DFT results

1. eta2-AlCu(100) surface, film 10.9 angstroms in thickness: DFT (r2SCAN) (remark: doubtful: it includes the strain energy of another functional's geometry) surface energy 1.71 J/m2
2. GeSnC2 in R3m, (11-20) surface, 5.1 Å film: DFT (PBE) surface energy 0.67 J/m2
3. CuAu-type MgIn(110) surface, film 13.9 angstroms in thickness: MACE-MPA-0 (machine-learned potential) surface energy 0.51 J/m2
4. L21 MnAu2Al(110) surface, film 4.5 angstroms in thickness: RPBE (remark: doubtful: it includes the strain energy of another functional's geometry) surface energy 0.72 J/m2
5. Mg2Cu in Fddd, (010) surface, 6.7 Å film: DFT (PBEsol) surface energy 1.11 J/m2
6. RuCoNi in P3m1, (11-20) surface, 6.4 Å film: vdW-DF-cx (remark: doubtful: it includes the strain energy of another functional's geometry) surface energy 3.18 J/m2
7. orthorhombic Ta2O5(010) surface in Pmmn, film 6.5 angstroms in thickness: DFT (PBEsol) surface energy 0.80 J/m2
8. orthorhombic Ca2PbO4(010) surface in Pbam, film 14.6 angstroms in thickness: MS2 (remark: doubtful: it includes the strain energy of another functional's geometry) surface energy 1.15 J/m2
9. orthorhombic PdNiGeSi(010) surface in Pmc21, film 17.7 angstroms in thickness: DFT (LDA) surface energy 1.92 J/m2
10. In2NP in P3m1, (11-20) surface, 3.9 Å film: DFT (PBE) surface energy 0.35 J/m2
11. CsCl-type TiRu(110) surface, film 8.7 angstroms in thickness: DFT (PBEsol) (remark: doubtful: it includes the strain energy of another functional's geometry) surface energy 2.85 J/m2
12. orthorhombic Cd2HgSTe2(010) surface in Imm2, film 6.7 angstroms in thickness: DFT (PBEsol) surface energy 0.27 J/m2
13. Cd5HgSe3Te3 in Cm, (010) surface, 6.7 Å film: Stillinger-Weber (force field) surface energy 0.65 J/m2
14. hexagonal KSrCO3F(11-20) surface in P-6m2, film 13.1 angstroms in thickness: DFT (r2SCAN) surface energy 0.51 J/m2
15. orthorhombic Ti3CN2(001) surface in Immm, film 13.5 angstroms in thickness: DFT (PBE) (remark: doubtful: it includes the strain energy of another functional's geometry) surface energy 2.61 J/m2
16. L12 ScIn3(111) surface in Pm-3m, film 10.3 angstroms in thickness: DFT (PBE) (remark: doubtful: it includes the strain energy of another functional's geometry) surface energy 0.48 J/m2